## cubic Dy2O3, Pt on Dy's site, on the 24d site with 6 O neighbours at a mean 2.28 Å
HSE06 results
distance from the Pt atom to its nearest neighbour, O (charge -1): 1.99 Å
displacement of the Pt atom from the lattice site (charge -1): 0.84 Å
distance from the Pt atom to its nearest neighbour, O (charge -3): 2.00 Å
displacement of the Pt atom from the lattice site (charge -3): 1.31 Å

## trigonal LiNbO3, Pt substitutional on Nb (Pt(Nb))
r2SCAN results
distance from the Pt atom to its nearest neighbour, O (charge +5): 1.86 Å
displacement of the Pt atom from the lattice site (charge +5): 0.16 Å
distance from the Pt atom to its nearest neighbour, O (charge +4): 1.88 Å
displacement of the Pt atom from the lattice site (charge +4): 0.18 Å
distance from the Pt atom to its nearest neighbour, O (charge +3): 1.87 Å
displacement of the Pt atom from the lattice site (charge +3): 0.17 Å

## ferroelectric LiTaO3 (space group R3c), Pt substitutional on Ta (Pt(Ta))
HSE06 results
distance from the Pt atom to its nearest neighbour, O (charge -3): 2.01 Å
displacement of the Pt atom from the lattice site (charge -3): 0.08 Å

## trigonal YOF, Pt substitutional on Y (Pt(Y))
HSE06 results
distance from the Pt atom to its nearest neighbour, O (charge 0): 1.89 Å
displacement of the Pt atom from the lattice site (charge 0): 1.08 Å
distance from the Pt atom to its nearest neighbour, O (charge -1): 1.97 Å
displacement of the Pt atom from the lattice site (charge -1): 1.14 Å
distance from the Pt atom to its nearest neighbour, O (charge -3): 2.01 Å
displacement of the Pt atom from the lattice site (charge -3): 1.16 Å